compound  space group  case  method  result  experimental value
trigonal ScTe₂  P3̄m1  -  vdW-DF-cx  theoretical density 5.80 g cm⁻³; energy above the convex hull of competing phases 122 meV atom⁻¹; total density of states (TDOS) at EF 0.63 per eV per atom  -
monoclinic AgInO₇P₂  P2₁/c  -  r²SCAN  theoretical density 4.62 g cm⁻³; energy above the convex hull of competing phases -30 meV atom⁻¹; E_coh 4.94 eV/atom  density 4.67 g/cm³ (monoclinic, single crystal, calculated from X-ray cell)
orthorhombic In₅Sr₂Zn₃  Ibam  -  r²SCAN  theoretical density 6.32 g cm⁻³; energy above the convex hull of competing phases 23 meV atom⁻¹; E_coh 2.39 eV/atom; total density of states (TDOS) at EF 0.32 per eV per atom  -
orthorhombic Rh₃Si  Pnma  without spin polarization  r²SCAN  theoretical density 10.48 g cm⁻³; E_coh 5.76 eV/atom; total density of states (TDOS) at EF 0.527 per eV per atom  -
orthorhombic Ga₃O₅Rb  Pbcm  -  r²SCAN  theoretical density 5.70 g cm⁻³; energy above the convex hull of competing phases 17 meV atom⁻¹; E_coh 4.65 eV/atom  -
Lu5Si4  P21/c  -  r²SCAN  theoretical density 8.55 g cm⁻³; E_coh 5.27 eV/atom; total density of states (TDOS) at EF 0.449 per eV per atom  Lu5Si4 (phase not stated): density 8.658 g/cm³ (X-ray)
hexagonal C₂Hf₃Zn  P6₃/mmc  -  r²SCAN  theoretical density 11.38 g cm⁻³; E_coh 6.69 eV/atom; total density of states (TDOS) at EF 0.475 per eV per atom  -
B-Ta2O5  C2/c  -  r2SCAN+rVV10  theoretical density 8.87 g cm⁻³; energy above the convex hull of competing phases -132 meV atom⁻¹; E_coh 7.55 eV/atom  Ta2O5 (orthorhombic): density 8.02 g/cm³ (theoretical density); Ta2O5 (rhombic): cohesive energy 7.1745 eV per atom (0 K)
La23RuO26(O2)11  Pm  -  r²SCAN  theoretical density 6.09 g cm⁻³; energy above the convex hull of competing phases 41 meV atom⁻¹; E_coh 6.27 eV/atom  -
tetragonal NbPdTa₁₀  P4/mmm  -  r²SCAN  theoretical density 15.71 g cm⁻³; energy above the convex hull of competing phases 13 meV atom⁻¹; E_coh 7.57 eV/atom; total density of states (TDOS) at EF 0.95 per eV per atom  -
hexagonal In₄Nb₃O₆  P6̄m2  -  r2SCAN+rVV10  theoretical density 7.44 g cm⁻³; energy above the convex hull of competing phases 45 meV atom⁻¹; E_coh 5.61 eV/atom; total density of states (TDOS) at EF 0.23 per eV per atom  -
monoclinic CsN₁₂Ti₉  C2/m  -  r²SCAN  theoretical density 4.17 g cm⁻³; E_coh 6.16 eV/atom; total density of states (TDOS) at EF 0.271 per eV per atom  -